The Ag_B defect in Al7BN8 (Cm) (ordered alloy) was studied in r2SCAN meta-GGA (remark: this charge state isn't settled), where its Bader charge of the Ag atom (defect charge +1) equals 0.76 e and its Bader charge of the Ag atom (defect charge 0) equals 0.68 e.